DFT results

[PBEsol] BeZn2Te3 (space group Cc): heat of formation = -0.38 eV/atom
[PBEsol] yttrium lutetium indium oxide (Y2LuInO) (space group P4/mmm, tetragonal): heat of formation = -1.49 eV/atom
[PET-MAD-S 1.6+D3(BJ) (machine-learned potential)] KTaF6 (potassium hexafluorotantalate) (space group Fm-3m, cubic): heat of formation = -3.50 eV/atom
[optB88-vdW] Al6P3As2Sb (space group Pmm2) (remark: doubtful: it includes the strain energy of another functional's geometry): heat of formation = -0.57 eV/atom
[LDA] BaMgPt2Zn (space group I-4m2): heat of formation = -0.69 eV/atom
[PBEsol] intermetallic MnNi4 (space group Immm, orthorhombic): heat of formation = 0.00 eV/atom
[r2SCAN+D3(BJ)-ATM] V3S5Se (space group P3m1, trigonal): heat of formation = -1.07 eV/atom
[mBEEF] MgLa (space group P4/nmm): heat of formation = -0.03 eV/atom [expt.: MgLa (Pm-3m): formation enthalpy = -4.3 kcal/mol (298 K)]
[LDA] manganese vanadium phosphide (MnV3P2) (space group I4mm, tetragonal) (remark: doubtful: it includes the strain energy of another functional's geometry): heat of formation = -0.64 eV/atom
[PET-OMAD-S (machine-learned potential)] In2AlGaSe4 (space group P1): heat of formation = -0.51 eV/atom
[PBEsol] Ca4GeAs (space group P4/mmm, tetragonal): heat of formation = -0.80 eV/atom
[PET-MAD-S 1.6 (machine-learned potential)] ZrAuZn4 (space group P6/mmm): heat of formation = -0.33 eV/atom
[optB86b-vdW] CdHg4STe4 (space group Imm2) (remark: doubtful: it includes the strain energy of another functional's geometry): heat of formation = -0.15 eV/atom
[RPA@PBEsol] MnRh (space group Pmma) (remark: not the ground state; doubtful: it includes the strain energy of another functional's geometry): heat of formation = -0.10 eV/atom
[PBEsol] ordered Ti0.5Hf0.5 (space group Pmma, orthorhombic): heat of formation = 0.02 eV/atom
[r2SCAN] Zr2CN4 (space group P-3m1): heat of formation = -1.30 eV/atom
[optB86b-vdW] Zr2VRe (space group R-3m) (remark: doubtful: it includes the strain energy of another functional's geometry): heat of formation = -0.09 eV/atom
[RPA@r2SCAN] intermetallic AuAl (space group Pm-3m, cubic): heat of formation = -0.23 eV/atom [expt.: AuAl (phase not stated): formation enthalpy = -77.4 kJ/mol (assumed ordered)]
[PBEsol+SOC] ordered SnS0.4Te0.6 (space group Cm, monoclinic) (remark: doubtful: it includes the strain energy of another functional's geometry): heat of formation = -0.32 eV/atom
[HSE06] ordered CuIn0.5Ga0.5Se0.5S1.5 (space group Cm, monoclinic): heat of formation = -0.66 eV/atom
[HSE06] scandium iridium gold boride (ScIr2AuB2) (space group Cmmm, orthorhombic): heat of formation = -0.41 eV/atom
[N12] intermetallic Rh2PtGa (space group P4/mmm, tetragonal): heat of formation = -0.41 eV/atom
[PBEsol] ZnSiSe3 (space group R-3): heat of formation = -0.38 eV/atom
[PET-MAD-S 1.6 (machine-learned potential)] Nb6Mo5W (space group Imm2): heat of formation = -0.04 eV/atom
[r2SCAN] AuBaSi2P3 (space group P2_1/m, monoclinic): heat of formation = -0.56 eV/atom
[PBEsol] intermetallic Ca3In2Sn (space group Cmmm, orthorhombic): heat of formation = -0.57 eV/atom
[r2SCAN] intermetallic FeRh2In (space group P4/mmm, tetragonal): heat of formation = -0.36 eV/atom
[r2SCAN] ordered In0.4Ga0.2Al0.4As (space group Imm2, orthorhombic): heat of formation = -0.48 eV/atom
[HSE06] intermetallic ZrIr2In (space group Pmmm, orthorhombic): heat of formation = -0.75 eV/atom
[BEEF-vdW] HfZrGe (space group P4/nmm): heat of formation = -0.58 eV/atom
[rVV10] TiZr2Se3H3I3 (space group Cm, monoclinic): heat of formation = -0.99 eV/atom
[RPA@r2SCAN] intermetallic TaIrRhNi (space group Pmmm, orthorhombic): heat of formation = -0.55 eV/atom